First-principles data

Q: What does GGA-PBEsol give for the tetragonal SnSi2Ge3(100) surface in I-4m2 (6.1 Å film, hydrogen-capped)?
A: The z_max − z_min of the non-H nuclei in the slab is 4.139 Å and the shortest distance between non-H atoms is 2.384 Å.

Q: What does GGA-PBE give for the (110) surface of 3C-SiC in F-43m (4.6 Å film, hydrogen-capped)?
A: The z_max − z_min of the non-H nuclei in the slab is 3.064 Å and the shortest distance between non-H atoms is 1.875 Å.

Task: estimate the GGA-PBEsol result for the trigonal ordered Sn0.25Si0.25Ge0.5(11-20) surface in P3m1 (4.1 Å film, hydrogen-capped).
Answer: z_max − z_min of the non-H nuclei in the slab 2.099 Å and shortest distance between non-H atoms 2.401 Å

Q: What does GGA-PBE give for the hexagonal diamond Si(0001) surface in P63/mmc (15.9 Å film, hydrogen-capped)?
A: The z_max − z_min of the non-H nuclei in the slab is 13.48 Å and the shortest distance between non-H atoms is 2.355 Å.

Task: estimate the GGA-PBE result for the (11-20) surface of R8 Ge in R-3 (12.5 Å film, hydrogen-capped).
Answer: z_max − z_min of the non-H nuclei in the slab 11.99 Å and shortest distance between non-H atoms 2.435 Å

Task: estimate the r²SCAN result for the zinc-blende SnC(110) surface (7.1 Å film, hydrogen-capped).
Answer: z_max − z_min of the non-H nuclei in the slab 5.348 Å and shortest distance between non-H atoms 2.164 Å

Task: estimate the GGA-PBE result for the 2H-Si0.5Ge0.5(11-20) surface (9.9 Å film, hydrogen-capped).
Answer: z_max − z_min of the non-H nuclei in the slab 7.819 Å and shortest distance between non-H atoms 2.402 Å

Q: What does GGA-PBEsol give for a (0001)-oriented surface of hexagonal diamond (C) (10.4 Å film, hydrogen-capped)?
A: The z_max − z_min of the non-H nuclei in the slab is 8.806 Å and the shortest distance between non-H atoms is 1.525 Å.

Q: What does GGA-PBEsol give for the trigonal SnGeSi(11-20) surface in P3m1 (6.2 Å film, hydrogen-capped)?
A: The z_max − z_min of the non-H nuclei in the slab is 4.283 Å and the shortest distance between non-H atoms is 2.391 Å.

Task: estimate the r²SCAN result for the orthorhombic ordered Ge0.75Si0.25(010) surface in Imm2 (6.5 Å film, hydrogen-capped).
Answer: z_max − z_min of the non-H nuclei in the slab 4.008 Å and shortest distance between non-H atoms 2.365 Å

Q: What does GGA-PBE give for the (11-20) surface of Ge5Si in P3m1 (6.0 Å film, hydrogen-capped)?
A: The z_max − z_min of the non-H nuclei in the slab is 3.995 Å and the shortest distance between non-H atoms is 2.412 Å.

Task: estimate the GGA-PBE result for the monoclinic ordered Sn0.2Ge0.8(100) surface in C2/m (6.1 Å film, hydrogen-capped).
Answer: z_max − z_min of the non-H nuclei in the slab 5.034 Å and shortest distance between non-H atoms 2.450 Å